Formula  Space group  Method  Result
C34H20F4O2  P-1  HSE06  theoretical min. direct gap 1.58 eV; theoretical Eg (with SOC) 1.58 eV
Y2Pd2Ga  Immm  r2SCAN  ωp 4.08 eV; rms electron group velocity at EF 4.96 ×10⁵ m/s; electrical resistivity times electron MFP 16.1 ×10⁻¹⁶ Ω m²; lowest plasma frequency ωp 2.55 eV; ωp,max 5.25 eV; product of bulk resistivity and mean free path (ρ0λ) along the optimal axis 11.2 ×10⁻¹⁶ Ω m²
La3Pt4Ga2  C2/m  r2SCAN  CIELAB lightness 72; a* (CIELAB colour) 5; CIELAB b* 2; CIELAB chroma C* 6
Y2Mg15Zn2  R-3m  r2SCAN  optical dielectric constant (real part, 633 nm) -21; imaginary dielectric function ε2(633 nm) 27